HgPbS$_{2}$ [P4/mmm] / PET-OMat-S (machine-learned potential) / ΔH$_{f}$ 0.05 eV per atom
Sr2Cd3GaSn4 [P-4m2] / PBEsol / atomic volume 27.3 Å³/atom
Cd$_{2}$SSe$_{5}$Zn$_{4}$ [Cm] / PBEsol / atomic volume 23.6 Å³/atom
AuFe$_{4}$Hf$_{5}$ [P4/mmm], fixed Ti$_{5}$Fe$_{4}$Au cell / r²SCAN / near-Fermi-level density of states (DOS, window half-width ≈ 0.2 eV) 0.370 states/eV per atom
As$_{2}$BaGe$_{2}$ [P4$_{2}$mc], shear strain of +1.5% between the [001] and [100] directions / r²SCAN / strain energy 0.603 meV atom⁻¹ / shear stress 0.473 GPa
Au6InAl [P4/mmm] / PBEsol (remark: without LO-TO splitting) / maximum zone-center phonon frequency (no LO-TO splitting) 197 cm⁻¹
Fe$_{3}$Nb [Pm$\bar{3}$m] / MS-B86bl / magnetic moment 0.70 μ_B/atom
SnGe2C [P3m1] / vdW-DF2 (remark: doubtful: it includes the strain energy of another functional's geometry) / ΔH$_{f}$ 1.12 eV per atom
Co$_{3}$Fe$_{5}$NiPd [Cm], +1.5% strain applied along the [010] axis / PBEsol / near-Fermi-level density of states (DOS, window half-width ≈ 0.2 eV) 0.823 states/eV per atom / spin polarisation of the electronic states near the Fermi level -61.62 % / maximum site-projected spin moment 2.776 μB / strain energy 1.528 meV atom⁻¹ / uniaxial tensile stress (negative in compression) 3.036 GPa
Sb$_{3}$ScSe$_{6}$ [R$\bar{3}$m] / r2SCAN-L (remark: doubtful: it includes the strain energy of another functional's geometry) / ΔH$_{f}$ -0.63 eV per atom
AlF$_{3}$ [Pm$\bar{3}$m] / LDA+SOC / calculated electronic band gap 7.34 eV; vs measured: AlF3 (R-3c): band gap 11.0 eV (approximate value)
Cu2Sn2Te3 [P21/c], at 2 GPa / PBEsol / atomic volume 23.2 Å³/atom
C$_{10}$H$_{8}$BrN$_{3}$O$_{2}$ [P2$_{1}$/m], +2% biaxial strain parallel to (001) / evGW@r2SCAN / calculated electronic band gap 5.83 eV
AuBa$_{4}$Ni [C2/m] / LDA / near-Fermi-level density of states (DOS, window half-width ≈ 0.2 eV) 0.637 states/eV per atom
Fe$_{4}$Ni$_{5}$ [I4/m] / PBEsol / lowest zone-centre optic mode frequency (negative when imaginary) -56.68 cm⁻¹
Pd$_{6}$Si [P4/mmm], fixed Au$_{6}$Si cell / r²SCAN / bulk modulus B 66 GPa
Hf$_{3}$Sn [Pm$\bar{3}$m] / PBEsol / crystal density 13.01 g/cm3 / average nearest-neighbor distance 3.090 angstrom / unit-cell edge length a 4.370 angstrom / mean bond length between the Hf site and its 12 nearest neighbours 3.090 angstrom
Au$_{2}$InSb [P4/mmm], +0.5% strain applied along the [100] axis / PBEsol (remark: doubtful: the k-mesh, or the interpolation on it, may be too coarse) / strain energy 0.087 meV atom⁻¹ / uniaxial tensile stress (negative in compression) 0.176 GPa
F$_{6}$K$_{2}$Pd [Fm$\bar{3}$m] / r²SCAN (remark: doubtful) / hole effective mass (harmonic mean over directions) 4.945 m0
FeLiO$_{6}$Sn$_{2}$ [R3], up-up-down spin configuration / SCAN+rVV10 / magnetic moment 0.17 μ_B/atom
SrCaNI [R-3m] / BEEF-vdW / θ$_{D}$ from the mean sound velocity 274.2 K
Cs2TaOBr5 [I4mm] / HSE06 / calculated minimum direct energy gap 3.217 eV
EuPd [Cmcm] / LDA (remark: doubtful: the average over energy may be far from the value at the Fermi level itself, and can even change the other way) / near-Fermi-level density of states (DOS, window half-width ≈ 0.2 eV) 4.770 states/eV per atom
AgAu$_{2}$CaIn$_{3}$Y$_{2}$ [Ima2] / PET-MAD-S 1.6 (machine-learned potential) / transverse wave speed c$_{T}$ in a polycrystalline solid 1.869 km/s / θ$_{D}$ from the mean sound velocity 218.4 K
HgPb$_{2}$Se$_{3}$SnTe [Pm] / r²SCAN / minimum first-shell distance around Te 2.952 angstrom / maximum distance from Te to its first-shell neighbors 3.479 angstrom
Al$_{4}$GaN$_{2}$P$_{3}$ [R3m] / PBEsol / ΔH$_{f}$ -0.52 eV per atom
As$_{4}$Ga$_{4}$HgSe [R3m] / SCAN / calculated electronic band gap 0.24 eV
AuK$_{5}$O$_{2}$Pt [P4/mmm] / AM05 (remark: doubtful: the gap is so narrow that the bands may be crossed or inverted) / calculated minimum direct energy gap 0.084 eV
SrNiIrSn2 [P4/nmm] / vdW-DF-C09 / near-Fermi-level density of states (DOS, window half-width ≈ 0.2 eV) 0.624 states/eV per atom
CuLa$_{3}$ [Cmcm] / r²SCAN / ΔH$_{f}$ -0.08 eV per atom
NiSi$_{5}$TaTi [P4/mmm] / HSE06 (remark: without LO-TO splitting) / maximum zone-center phonon frequency (no LO-TO splitting) 377 cm⁻¹
CoCu$_{3}$ [Pm$\bar{3}$m], moments aligned ↑↑↓↓ / LDA / maximum site-projected spin moment 1.049 μB / E − E(parallel-spin start) 30.69 meV per Co atom